Compound	Space group	System	Functional	Remark	Fermi contact term for ⁶⁹Ga [MHz]	Axial hyperfine coupling constant b of ⁶⁹Ga (with A∥ = a + 2b) [MHz]
monoclinic gallium oxide	-	Be_Ga–Be_Ga pair, charge -1, spin 1/2, on the Ga site with 4 O at a mean 1.84 Å and the Ga site with 4 O at a mean 1.84 Å, about Cs symmetry, nucleus: Ga with 6 O at 1.92 to 2.21 Å, 4.41 Å from the atom with the most spin, mean of 2 alike	DD-PBE0 on HSE06 geometries	the isotropic part lacks core polarization	-1.53	0.51
wurtzite GaN	P63mc	Fe on Ga's site next to Li on Ga's site, charge 0, spin 5/2, about C1 symmetry, nucleus: Ga with 4 N at 1.93 to 1.95 Å, 5.54 Å from the atom with the most spin	DFT-HSE06	the ground state is unsure; may be spin-contaminated; the isotropic part lacks core polarization	-19.6	0.20
zinc-blende GaAs	F-43m	B on Ga's site next to interstitial H, charge 0, spin 1/2, about C3v symmetry, nucleus: Ga with 4 As at 2.43 to 2.45 Å, 2.43 Å from the atom with the most spin, mean of 3 alike	DD-PBE0 on HSE06 geometries	the isotropic part lacks core polarization	-45.8	0.05